[r2SCAN] Ta4Mo3Os (Pmmm), (001) surface: surface formation energy = 3.00 J/m^2
[r2SCAN] ThHfTa2N6 (No. 26), (100)-oriented surface: surface formation energy = 1.43 J/m^2
[r2SCAN+rVV10] In3AsSe3 (No. 31), (110)-oriented surface: surface formation energy = 0.54 J/m^2
[r2SCAN+rVV10] K3LaF6 (No. 206), (111)-oriented surface: surface formation energy = 0.33 J/m^2
[r2SCAN] CaCu5V2O12 (No. 5), (110)-oriented surface: surface formation energy = 0.78 J/m^2
[r2SCAN] Co3Be2Si (P-3m1), (10-12) surface, no spin: surface formation energy = 2.93 J/m^2
[r2SCAN] SrLaNiCu2 (No. 63), (101)-oriented surface, nonmagnetic calculation: surface formation energy = 0.79 J/m^2
[r2SCAN+U+rVV10] copper(I) perrhenate (CuReO4) (No. 63), (112)-oriented surface: surface formation energy = 0.36 J/m^2
[r2SCAN] Ru3Rh (No. 11), (110)-oriented surface: surface formation energy = 3.01 J/m^2
[r2SCAN] Ca4La6IrPd39Al10 (No. 25), (100)-oriented surface: surface formation energy = 1.33 J/m^2
[r2SCAN+rVV10] Cs6Pb5InBr18 (No. 1), (210)-oriented surface: surface formation energy = 0.21 J/m^2
[r2SCAN+rVV10] TiZnSb2 (I-42d), (103) surface (remark: may be polar): surface formation energy = 0.87 J/m^2
[r2SCAN] Mg15BeO16 (P42/nmc), (001) surface: surface formation energy = 0.18 J/m^2
[r2SCAN] Ca2Cu6P5 (No. 139), (105)-oriented surface: surface formation energy = 0.76 J/m^2
[r2SCAN] Ag47BiS24 (No. 38), (102)-oriented surface: surface formation energy = 0.36 J/m^2
[r2SCAN] Zn16(O2)2(OH)15F13 (P1), (110) surface: surface formation energy = 0.54 J/m^2
[r2SCAN] Pt3Te8 (No. 164), (10-11)-oriented surface: surface formation energy = 0.32 J/m^2
[r2SCAN] SrZr4Al2C3 (No. 164), (0001)-oriented surface: surface formation energy = 0.66 J/m^2
[r2SCAN+rVV10] Rb2In2Te3Se (No. 42), (100)-oriented surface: surface formation energy = 0.27 J/m^2
[r2SCAN] D022 TaPt3 (I4/mmm), (114) surface: surface formation energy = 2.30 J/m^2
[r2SCAN] Y4RhSe3 (No. 65), (201)-oriented surface: surface formation energy = 0.72 J/m^2
[r2SCAN] Li5Ag4AuSc6In4O20 (No. 12), (130)-oriented surface: surface formation energy = 1.23 J/m^2
[r2SCAN] YMgAlGeO6 (No. 5), (110)-oriented surface (remark: may be polar): surface formation energy = 1.23 J/m^2
[r2SCAN] VW4Ge3 (No. 140), (110)-oriented surface: surface formation energy = 1.56 J/m^2
[PBEsol] TiGe (No. 62), (210)-oriented surface: surface formation energy = 1.31 J/m^2
[r2SCAN] Ni3CuN (No. 221), (100)-oriented surface: surface formation energy = 1.70 J/m^2
[r2SCAN] Mg5Ag9 (No. 123), (110)-oriented surface: surface formation energy = 0.91 J/m^2
[r2SCAN] stibiotantalite (TaSbO4), (110)-oriented surface: surface formation energy = 0.86 J/m^2
[r2SCAN] BaNi2P4 (No. 180), (10-14)-oriented surface, nonmagnetic calculation: surface formation energy = 0.64 J/m^2
[r2SCAN] ScAl2BO6 (No. 62), (121)-oriented surface: surface formation energy = 1.56 J/m^2
[r2SCAN] tricadmium silicate (Cd3SiO5) (No. 129), (001)-oriented surface: surface formation energy = 1.18 J/m^2
[r2SCAN] LaNi2Zn3 (No. 191), (21-31)-oriented surface, nonmagnetic calculation: surface formation energy = 1.29 J/m^2